Calculated properties

| compound | space group | theory | remark | energy relative to the composition-weighted average of Ni3Al and Co3Al in their Pm-3m forms [meV per atom] |
|---|---|---|---|---|
| Co2NiAl | P4/mmm | DFT (LDA) | doubtful: it includes the strain energy of another functional's geometry | 9.401 |